gaseous LuH3⁺, doublet, rearranged, cation of: lutetium trihydride / ωB97X-D3(BJ) / Hirshfeld charge on the Lu atom: 1.06 e / least positive Hirshfeld charge on one H atom: -0.18 e / most positive Hirshfeld charge on one H atom: 0.07 e / Hirshfeld spin population on the Lu atom: 0.93 / lowest Hirshfeld spin population on one H atom: 0.02 / highest Hirshfeld spin population on one H atom: 0.04